| Formula | Space group | System | Theory | Result |
|---|---|---|---|---|
| ReSeTe | F-43m | - | r²SCAN+rVV10 | V/N 22.3 Å^3/atom |
| tetragonal MgIrZn | I4mm | - | DFT (PBEsol) | formation enthalpy -0.25 eV per atom |
| tetragonal Cs₂PdI₂Cl₄(100) surface | I4/mmm | 16.1 Å thick | DFT (r2SCAN) | electron affinity 5.63 eV |
| monoclinic LiMnF₄(010) surface | P2₁/c | 9.3 Å thick | HSEsol | calculated band-gap energy 3.96 eV |